Calculated properties

Task: estimate the DFT-r2SCAN result for Ba2Ni (R-3m, rhombohedral).
Answer: cell volume per atom 43.1 Å^3/atom

Q: What does PET-OMat-S (machine-learned potential) give for PtTa (P4/mmm, tetragonal)?
A: The cell volume per atom is 16.4 Å^3/atom.